GLLB-SC predicts that BaCu2S2 [I4/mmm] has a calculated electronic band gap of 2.06 eV. Measurements on BaCu2S2 (α, Pnma) find a band gap of 2.3 eV.

DFT (LDA) predicts that TiPt2Al intermetallic [P4/mmm, tetragonal] (at the lattice parameters of TiCu2Al) has a calculated electronic band gap of 0.00 eV.

DFT-HSE06 gives ordered Cd0.5Mg0.5S0.5Se0.5 [R3m, rhombohedral] a calculated electronic band gap of 2.21 eV.

DFT-HSE06 predicts that Hf3Pd5 intermetallic [P4/mmm, tetragonal] has a calculated electronic band gap of 0.00 eV.